First-principles data

With r2SCAN+rVV10, we obtain for TaN(11$\bar{2}$0) [P$\bar{6}$m2]/W$_{2}$C(010) [Pbcn] a work of separation of 4.89 J/m², a shortest distance across of 2.03 Å and a contact potential of 0.15 eV. With DFT-r2SCAN, we obtain for TaNi3 on 4H-SiC(000-1) an interface energy of 1.48 J/m².